GGA-PBE run on Co4Zr4Si7 (I4/mmm) finished: unit cell dimension a = 12.94 Å, cell parameter along the c axis = 5.079 Å [measured: a = 12.935, c = 5.09 Å (Co4Zr4Ge7 type)]
GGA-PBE run on hexagonal La2O3 (P-3m1), +2% biaxial strain in the (0001) plane finished: unit cell dimension a = 4.016 Å, cell parameter along the c axis = 6.033 Å, D_calc = 6.419 g/cm³, average distance from each atom to its closest neighbor = 2.474 Å, minimum distance from O to its nearest neighbors = 2.404 Å, longest O–neighbour distance in the first coordination sphere = 2.756 Å [measured: unstrained La2O3 (P-3m1): density = 6.58 g/cm³; unstrained La2O3 (hexagonal, P-3m1): a = 3.94, c = 6.13 Å]